First-principles data

With r²SCAN ΔSCF on r²SCAN+rVV10 geometries, we obtain for a surface Ru atom (bonded to H, 6 Al and 4 Ru, and to C of the adsorbate; 0.1 Å above the adsorbate-free surface's top heavy atom) beside intact adsorbed HCHO on bare RuAl(110) surface (1.00 nm⁻² coverage) (remark: its lab check passed, but had no case like this) an E_B(Ru 3d5/2) − E_B(substrate Ru 3d5/2) of 0.21 eV, a ΔBE_initial(Ru 3d5/2) vs. substrate peak of 0.26 eV and a final-state term of ΔE_B(Ru 3d5/2) relative to the substrate peak of -0.05 eV.

With PBEsol ΔSCF on r²SCAN+rVV10 geometries, we obtain for a Ru atom (in C8H10O2Ru; bonded to 6 C, and to Ti of the surface) of the adsorbed product of the step Ru(dmbd)(CO)3 → Ru(dmbd)(CO)2* + CO* (dmbd = 2,3-dimethylbutadiene) on bare TiN(100) surface (0.86 nm⁻² coverage) (remark: not checked against measurements; the product may have lower forms; less sure for a transition metal in a compound) a core-level Ru 3d5/2 binding-energy shift (relative to Ru bonded to 7 C in gaseous Ru(dmbd)(CO)3, after adding the adsorbate-free surface's work function) of -3.97 eV.

With HSE06 ΔSCF on r²SCAN+rVV10 geometries, we obtain for a Ru atom (bonded to 10 C, and to Zn of the surface) of intact adsorbed Ru(EtCp)2 on clean surface of InGaZnO₄ in the amorphous phase (0.86 nm⁻² coverage) (remark: not checked against measurements; one small patch, and a learned potential made the glass; a bond of the surface opens; less sure for a transition metal in a compound) a core-level Ru 3d5/2 binding-energy shift (relative to Ru bonded to 10 C in gaseous Ru(EtCp)2) of 1.75 eV.